With DFT (PBEsol), we obtain for the Zr₄GaPN₂ (11-20) surface [#187] (thickness t = 8.3 Å) an E_surf of 2.04 J/m2.